Simulation summary

## Ba₃P₂Se₈ (P-3m1)
r²SCAN+rVV10 results
mean Bader charge (Ba): 1.50 e
mean Bader charge (P): 0.58 e
mean Bader charge (Se): -0.71 e

## Ta₁₄WRu (Cmmm)
r²SCAN results
mean Bader charge (Ta): 0.16 e
mean Bader charge (W): -0.88 e
mean Bader charge (Ru): -1.40 e

## In (Cmcm)
r²SCAN results
mean Bader charge (In): 0.00 e

## Sr₅Mg₄Al (P4/mmm)
r²SCAN results
mean Bader charge (Sr): 1.16 e
mean Bader charge (Mg): -1.06 e
mean Bader charge (Al): -1.55 e

## Sc₄AsSe₃ (I4/mmm)
r²SCAN results
mean Bader charge (Sc): 1.61 e
mean Bader charge (As): -1.89 e
mean Bader charge (Se): -1.52 e

## Co₃Pt (I4/mmm)
r²SCAN results
mean Bader charge (Co): 0.31 e
mean Bader charge (Pt): -0.94 e

## CuAl2Br8 (C2/m)
r²SCAN+U+rVV10 results
mean Bader charge (Cu): 0.83 e
mean Bader charge (Al): 2.36 e
mean Bader charge (Br): -0.69 e

## HfTiW (Imma)
r²SCAN results
mean Bader charge (Hf): 1.05 e
mean Bader charge (Ti): 0.74 e
mean Bader charge (W): -1.78 e

## Sc4SiSe2 (Cmcm)
r²SCAN results
mean Bader charge (Sc): 1.41 e
mean Bader charge (Si): -2.29 e
mean Bader charge (Se): -1.67 e

## TlLuSe2 (R-3m)
r²SCAN+rVV10 results
mean Bader charge (Tl): 0.58 e
mean Bader charge (Lu): 1.91 e
mean Bader charge (Se): -1.24 e

## PdPtAg4 (Pmmm)
r²SCAN results
mean Bader charge (Pd): -0.19 e
mean Bader charge (Pt): -0.40 e
mean Bader charge (Ag): 0.15 e

## Rb₂VCl₅ (Fmm2)
r²SCAN+U+rVV10 results
mean Bader charge (Rb): 0.88 e
mean Bader charge (V): 1.73 e
mean Bader charge (Cl): -0.70 e

## Zr2PdAu3Al2 (P3m1)
r²SCAN results
mean Bader charge (Zr): 1.78 e
mean Bader charge (Pd): -1.53 e
mean Bader charge (Au): -1.77 e
mean Bader charge (Al): 1.64 e

## Na2Cu2HfSe4 (C2/m)
r²SCAN results
mean Bader charge (Na): 0.87 e
mean Bader charge (Cu): 0.33 e
mean Bader charge (Hf): 2.09 e
mean Bader charge (Se): -1.12 e

## KLaPo₂ (R-3m)
r²SCAN+rVV10 results
mean Bader charge (K): 0.79 e
mean Bader charge (La): 1.69 e
mean Bader charge (Po): -1.24 e

## Tl3Sc(BO3)2 (P-3m1)
r²SCAN results
mean Bader charge (Tl): 0.73 e
mean Bader charge (Sc): 2.18 e
mean Bader charge (B): 2.40 e
mean Bader charge (O): -1.53 e

## Cd3(AsO4)2 (P21/c)
r²SCAN results
mean Bader charge (Cd): 1.40 e
mean Bader charge (As): 2.81 e
mean Bader charge (O): -1.23 e

## Cs₄AgBr₃ (Cmmm)
r²SCAN+rVV10 results
mean Bader charge (Cs): 0.81 e
mean Bader charge (Ag): -0.71 e
mean Bader charge (Br): -0.84 e

## BaSr₃Pb₂ (Pmc2₁)
r²SCAN results
mean Bader charge (Ba): 1.14 e
mean Bader charge (Sr): 1.27 e
mean Bader charge (Pb): -2.47 e

## C12H20N6O2 (P-1)
r²SCAN+rVV10 results
mean Bader charge (C): 0.57 e
mean Bader charge (H): 0.09 e
mean Bader charge (O): -1.28 e
mean Bader charge (N): -1.00 e

## TlYBi2O6 (R3)
r²SCAN results
mean Bader charge (Tl): 1.59 e
mean Bader charge (Y): 2.22 e
mean Bader charge (Bi): 1.89 e
mean Bader charge (O): -1.27 e

## Ba2Cu3RhF12 (R-3m)
r²SCAN+U results
mean Bader charge (Ba): 1.77 e
mean Bader charge (Cu): 1.14 e
mean Bader charge (Rh): 1.59 e
mean Bader charge (F): -0.71 e

## TlSbO₃ (P6₃22)
r²SCAN+rVV10 results
mean Bader charge (Tl): 0.77 e
mean Bader charge (Sb): 3.03 e
mean Bader charge (O): -1.27 e

## C20H14Cl2N2 (P-1)
r²SCAN+rVV10 results
mean Bader charge (C): 0.10 e
mean Bader charge (H): 0.07 e
mean Bader charge (N): -1.28 e
mean Bader charge (Cl): -0.25 e